InS, sheet | LDA | ionization energy: 6.60 eV